Simulation summary

HSE06 ΔSCF predicts that a Si atom (bonded to 1 H at 1.59 Å and 3 Si at 2.34 to 2.35 Å; bonded to the added H; 6.2 Å into the Si from the interface) at interstitial H (charge +1; 7.6 Å into the Si from the interface) in a stack of SiO2 on Si(110) (remark: atoms' shifts narrowly missed their lab check; one small model of the interface; the frozen core made Si's shifts 12% too large in test molecules) has a binding-energy shift of the Si 2p photoemission line from its mean position in the defect-free Si interior of 1.16 eV.
PBEsol ΔSCF on r2SCAN geometries gives O on Si's site in diamond cubic Si (Fd-3m) (charge 0, atom: Si with 4 Si at 2.34 to 2.35 Å, 3.2 Å from the defect) (remark: such values missed their lab check; one k-point can split like atoms by about 0.3 eV; the frozen core may make Si's shifts 10 to 20% too large) a Si 2p binding energy shift with respect to the pristine bulk of -0.12 eV.
r2SCAN ΔSCF on HSE06 geometries predicts that a Si atom (bonded to 5 O at 1.65 to 1.74 Å; bonded to the added O; 1.9 Å into the amorphous SiO2 from the interface at the C face (000-1) of 4H-SiC) at interstitial O (charge -2; 0.6 Å into the amorphous SiO2 from the interface at the C face (000-1) of 4H-SiC) in a stack of nitrided SiO2 on the (0001) and (000-1) faces of 4H-SiC (remark: atoms' shifts narrowly missed their lab check; one small model of the interface; a lower structure may be missing; the frozen core made Si's shifts 12% too large in test molecules) has a Si 2p binding energy shift with respect to the same atom without the defect of -1.81 eV.
HSE06 ΔSCF on r2SCAN geometries predicts that Ge on Si's site next to O on C's site in 4H-SiC (P63mc) (4H polytype, charge 0, on the Si site with 4 C at 1.89 to 1.90 Å and the C site with 4 Si at 1.89 Å, atom: Si with 1 O at 1.68 Å and 3 C at 1.84 to 1.91 Å, 1.7 Å from the defect) (remark: such values missed their lab check; the frozen core may make Si's shifts 10 to 20% too large) has a Si 2p XPS chemical shift vs. the equivalent site in the defect-free crystal of 0.66 eV and a Si 2p BE shift referenced to the mean over Si sites in the pristine host of 0.68 eV.